According to r²SCAN+rVV10, BaBe2As2 (I4/mmm) has a modulus of rigidity of 44 GPa and an elastic modulus (E) of 108 GPa. At the r²SCAN+rVV10 level, SnCdHgS4 (No. 74) shows a modulus of rigidity of 20 GPa and an elastic modulus (E) of 54 GPa. At the r2SCAN level, ordered Hf0.4Zr0.6B2 (No. 191) shows a modulus of rigidity of 245 GPa and an elastic modulus (E) of 553 GPa. According to r2SCAN, MgCd3Se4 (P-43m) has a modulus of rigidity of 16 GPa and an elastic modulus (E) of 43 GPa.